Compound, Space group, Case, Theory, Remark, Result, measured
Ge₂Ni₂Sr, I4/mmm, -, DFT (r2SCAN), -, calculated bandgap 0.00 eV, "band gap = 0 eV (ThCr2Si2 type, a metal, no gap)"
AlGaN₂, P3m1, -1.5% [112̄0] uniaxial strain, DFT (LDA), without LO-TO splitting, highest phonon wavenumber at q = 0 (without LO–TO splitting) 721 cm-1, -
Al₂InO₆Sc, Cm, -, DFT (PBEsol), -, atomic volume 11.5 Å3/atom, -
ZrSnSe4, P-3m1, -, SevenNet-l3i5 (machine-learned potential), doubtful: it includes the strain energy of another functional's geometry, heat of formation -0.81 eV atom⁻¹, -
Co2AlGa, Fm-3m, on the lattice of Co2MnGa, DFT (PBEsol), -, density of states N(E) averaged over approximately EF ± 0.2 eV 0.568 states/eV per atom; mean carrier speed at the Fermi energy 2.833 10⁵ m/s; isotropic shear modulus μ (Hill approximation) 104.5 GPa; Young's modulus E in the Hill approximation 269.1 GPa; stiffness matrix element C11 295.4 GPa; stiffness matrix element C12 169.4 GPa, -
AgGdPt₂Zn₂, Imm2, (001)-plane biaxial strain: -1.2%, DFT (PBE), -, longest center-to-vertex distance in the Zn coordination polyhedron 3.209 angstrom; lattice strain perpendicular to the (001) planes 1.206 %, -
PdPt₃Si₄, Pm, (010)-plane biaxial strain: +2%, MACE-MPA-0 (machine-learned potential), -, atomic volume 15.3 Å3/atom, -
NTi₃Y, Pm3̄m, -, DFT (PBE), -, density of states N(E) averaged over approximately EF ± 0.2 eV 1.159 states/eV per atom, -
MoReS4, -, sheet, DFT (PBE), -, density of states N(E) averaged over approximately EF ± 0.2 eV 0.493 states/eV per atom, -
Ge₄N₈SiSn, R3m, -, DFT (PBEsol), -, bulk modulus B0 229 GPa, -
Pd4GeSi3, Pm, -2% biaxial strain in the (010) plane, DFT (r2SCAN), -, length of lattice vector a 5.509 angstrom; cell parameter along the b axis 3.581 angstrom; cell parameter along the c axis 6.049 angstrom; crystal density 8.107 g/cc; average nearest-neighbour interatomic distance 2.430 angstrom; shortest Pd nearest-neighbour distance 2.412 angstrom, -
Co₂Fe₅, C2/m, -, DFT (PBEsol), -, atomic volume 11.0 Å3/atom, -
CaCrNbO₆Pb, F4̄3m, using the SrPbCrNbO₆ cell parameters, DFT (PBEsol), -, maximum atom-resolved spin moment 2.514 μ_B, -
Ag, Im3̄m, -, DFT (PBEsol), -, mean carrier speed at the Fermi energy 13.73 10⁵ m/s; stiffness matrix element C11 110.1 GPa; stiffness matrix element C12 120.9 GPa; stiffness matrix element C44 67.97 GPa, -
O₉TlW₃, P6mm, -, DFT (PBEsol), -, density of states N(E) averaged over approximately EF ± 0.4 eV 0.143 states/eV per atom, -
Al₈CoLu₂, P4/mmm, "[100], [001] shear strain component = +1.5%", PET-OMAD-S (machine-learned potential), -, energy difference ΔE with respect to the unstrained lattice 0.768 meV per atom; stress in shear 0.955 GPa, -
YScInN3, C2/m, at 4 GPa, PET-MAD-S 1.6 (machine-learned potential), -, atomic volume 12.7 Å3/atom, -
BeS₂, Cccm, -, SCAN, -, electron effective mass m* 0.31 mₑ, -
GeBiSbTe4, R3m, -1% biaxial strain in the (0001) plane, hybrid DFT (HSE06), -, calculated smallest valence-to-conduction band gap at the same k-point 0.441 eV, "unstrained GeBiSbTe4 (trigonal, R-3m): band gap = 0.2 eV"
Be₂Na₂O₃, P2₁/c, "[001], [010] shear strain component = +2.25%", DFT (PBEsol), -, energy difference ΔE with respect to the unstrained lattice 1.207 meV per atom; stress in shear 1.912 GPa, -
Ti3ReS8, P-6m2, at 0.5 GPa, DFT (r2SCAN), -, density of states N(E) averaged over approximately EF ± 0.4 eV 0.338 states/eV per atom, -
BiO₂Rb, R3̄m, -, WC, -, electron effective mass m* 0.31 mₑ, -
CuInSSe, Pmm2, -, DFT (r2SCAN), -, minimum optical phonon frequency ω_min at the Γ point (imaginary modes negative) 55.85 cm-1, -
HfO₈Zr₃, Amm2, (010)-plane biaxial strain: -0.5%, rSCAN, -, electron effective mass m* 0.87 mₑ, -